Simulation summary

Compound & Case & Theory & Remark & lg θ_eq for molecular adsorption at 250 °C, with no reactions considered \\
\hline
methylated a-SiO2 representing SiOCH, with surface densities of 2.8 nm⁻² for Si-CH3 and 1.4 nm⁻² for OH & tetrakis(dimethylamido)hafnium adsorbed on a full inhibitor layer of acetic acid (bound by AcOH + OH* → C2H3O2* + H2O; 0.7 per nm²), 10 Pa gas pressure, 1.45 nm² cell & transition-state theory on r²SCAN+rVV10 & not checked against measurements; one patch of a glass that a learned potential made; the slab may have a lower form; with estimated vibrations & -8.4 \\